DFT results

DFT (r2SCAN) gives orthorhombic La<sub>2</sub>Ga<sub>4</sub>Al<sub>3</sub> in No. 64 a field gradient Vzz (La) of 3.66 ×10²¹ V/m², a field gradient's asymmetry (La) of 0.13, a quadrupole coupling size (La) of 18.2 MHz and a highest NQR line (La) of 3.90 MHz. DFT (r2SCAN) gives hexagonal Hf<sub>6</sub>ZnAs<sub>2</sub> in No. 189 a nearest neighbours (Hf–Zn) of 2.61 Å and a nearest neighbours (Hf–As) of 2.79 Å. DFT (r2SCAN) gives monoclinic WMn<sub>3</sub>B<sub>4</sub> in No. 6 a site moments (W) of -0.04 μB. r²SCAN+U gives Ba4CaU3O12 in C2/m a hole mass (along a) of 14 m_e and a hole mass (along c) of 40 m_e. r²SCAN+rVV10 gives Sr4SbAsN in Cmcm a calculated band gap with spin-orbit coupling of 0.00 eV. r²SCAN+rVV10 gives orthorhombic RbGdMgSe<sub>3</sub> in No. 63 a band centre from the valence band top (filled shells, Se 4p) of -1.47 eV. r²SCAN+rVV10 predicts that C7H12Cl3CuNO in P-1 has an electron density of states mass of 14 m_e, an effective density of conduction states at 300 K of 1.3e+21 per cm³, a distance to the next conduction band of its spin of 0.00 eV, a hole mass of 7.8 m_e, a hole density of states mass of 8.3 m_e and an effective density of valence states at 300 K of 6e+20 per cm³. r²SCAN+rVV10 predicts that cubic NaCaHgSb in No. 216 has a nearest neighbours (Ca–Hg) of 3.25 Å, a nearest neighbours (Ca–Sb) of 3.25 Å and a nearest neighbours (Na–Hg) of 3.25 Å. r²SCAN+rVV10 shifted to the HSE06 gap gives monoclinic AgGeF<sub>6</sub> in No. 12 a calculated onset above band gap of 0.72 eV, an onset of direct absorption at 10 per μm of 3.33 eV, a direct absorption at 589 nm of 0.00 per μm and an efficiency of an ideal solar cell 0.5 μm thick by direct absorption of 4.8 %. DFT (r2SCAN) gives IrPd2Al2 in Cmmm a unscreened plasma energy of free electrons of 5.50 eV, a least unscreened plasma energy over polarisations of 5.12 eV, a lowest plasmon of 19.61 eV, a plasmonic quality −ε1/ε2 at 633 nm of 0.12, a sunlight absorbed by an opaque piece of 43 % and a daylight through a 10 nm film of 30 %. DFT (r2SCAN) predicts that orthorhombic Sc<sub>6</sub>InGa<sub>5</sub> in No. 71 has an elastic constant (C44) of 69.4 GPa, an elastic constant (C55) of 9.9 GPa and an elastic constant (C66) of 69.2 GPa. DFT (r2SCAN) predicts that tetragonal MgPtTaO<sub>6</sub> in No. 102 has a quadrupole coupling size (Ta) of 861 MHz and a highest NQR line (Ta) of 178 MHz. DFT (r2SCAN) predicts that orthorhombic Sc<sub>3</sub>AlN in No. 65 has a states at the Fermi level of 0.53 per eV per atom. r²SCAN+rVV10 gives monoclinic C<sub>12</sub>H<sub>19</sub>O<sub>4</sub>P in No. 4 an electrons per atom (filled shells, C 2p) of 3.0, a band centre from the valence band top (filled shells, C 2p) of -4.01 eV, an electrons per atom (filled shells, H 1s) of 0.7, a band centre from the valence band top (filled shells, H 1s) of -4.98 eV, an electrons per atom (filled shells, P 3p) of 1.1 and a band centre from the valence band top (filled shells, P 3p) of -7.11 eV. DFT (r2SCAN) predicts that orthorhombic Ti<sub>5</sub>Ru<sub>6</sub>Sn in No. 71 has a permittivity at 633 nm (ε1) of 23 and a permittivity at 633 nm (ε2) of 32. r²SCAN+rVV10 gives monoclinic Na<sub>3</sub>LiPu<sub>2</sub>Te<sub>6</sub> in No. 12 a mean Bader charge (Na) of 0.85 e, a mean Bader charge (Li) of 0.91 e, a mean Bader charge (Pu) of 1.64 e and a mean Bader charge (Te) of -1.12 e. DFT (r2SCAN) predicts that hexagonal YAg<sub>2</sub>Ga in No. 194 has a volume of 20 Å³/atom. r²SCAN+rVV10 predicts that CsCuSbSe3 in P21/m has a states at the Fermi level of 0.57 per eV per atom. r²SCAN+rVV10 gives PtTe2 in Pnma a mean Bader charge (Pt) of -0.46 e and a mean Bader charge (Te) of 0.23 e. DFT (r2SCAN) predicts that orthorhombic LiMg<sub>3</sub>(PO<sub>4</sub>)(P<sub>2</sub>O<sub>7</sub>) in No. 62 has a nearest neighbours (P–O) of 1.51 Å, a nearest neighbours (Li–O) of 1.87 Å and a nearest neighbours (Mg–O) of 1.96 Å. DFT (r2SCAN) predicts that tetragonal VCr<sub>2</sub>Rh<sub>9</sub> in No. 123 has a formation energy of -0.2 eV/atom. DFT (r2SCAN) predicts that trigonal Ba<sub>6</sub>PtTi<sub>5</sub>O<sub>18</sub> in No. 156 has an electrons per atom (filled shells, O 2p) of 5.1 and a band centre from the valence band top (filled shells, O 2p) of -2.54 eV. DFT (r2SCAN) gives orthorhombic Np<sub>2</sub>S<sub>3</sub> in No. 62 a net magnetic moment of 1.6 μB/atom. DFT (r2SCAN) predicts that LaScPd2Ge2 in P-3m1 has a plasma frequency of 4.12 eV, a rms Fermi velocity of 6.05 ×10⁵ m/s, a resistivity times mean free path of 18.0 ×10⁻¹⁶ Ω m², a lowest plasma frequency of 3.86 eV, a highest plasma frequency of 4.24 eV and a resistivity times mean free path along best axis of 17.5 ×10⁻¹⁶ Ω m².